Simulation summary

With GW (G0W0 from LDA), we obtain for KNbO3 (space group Pm-3m) a calculated E_g^dir of 3.318 eV.
With r²SCAN, we obtain for rhombohedral ordered Mg₀.₄Zn₀.₆S₀.₈Se₀.₂ (space group #160) (fixed Cd₂Zn₃S₄Se cell) (remark: without LO-TO splitting) a highest optical phonon frequency at Γ of 385 1/cm.
With PBEsol, we obtain for rhombohedral ordered In₀.₈Al₀.₂P₀.₄Sb₀.₆ (space group #160) (biaxial ε_∥ = +1.5%, (0001) plane) a mean atomic volume of 30.3 Å³ per atom.
Calculations on hexagonal Al₂Ni₇Si₂ (space group #187) with MACE-MPA-0 (machine-learned potential) (remark: without LO-TO splitting) yield a highest optical phonon frequency at Γ of 407 1/cm.
With GFN1-xTB (tight binding), we obtain for trigonal AlGaInP₃ (space group #156) a K_0 of 71 GPa.
Calculations on a sheet of MoS2 with HSE06@PBE yield a calculated band gap of 2.39 eV.
Calculations on tetragonal ordered Hf₀.₅Zr₀.₅O₂ (space group #115) with AM05 (remark: doubtful) yield a reciprocal of the direction-averaged inverse hole effective mass of 1.196 m0.
Calculations on rhombohedral InBSb₂ (space group #160) with LDA yield a formation enthalpy of 0.44 eV atom⁻¹.
With LDA, we obtain for trigonal ordered Cs₀.₅Rb₀.₅Cl (space group #164) (+3% biaxial strain parallel to (0001), zero out-of-plane strain) a strain-induced change in total energy of 7.549 meV atom⁻¹ and an average in-plane stress (tensile positive) of 1.081 GPa.
With SevenNet-0 (machine-learned potential), we obtain for tetragonal NbBa₂LaO₆ (space group #123) a formation enthalpy of -2.84 eV atom⁻¹.
Calculations on orthorhombic ZrTi₂O₆ (space group #71) with SCAN yield a calculated E_g^dir of 1.935 eV.
With PBEsol, we obtain for monoclinic ordered Ge₀.₅Si₂.₅N₄ (space group #6) (remark: doubtful: it includes the strain energy of another functional's geometry) a formation enthalpy of -0.99 eV atom⁻¹.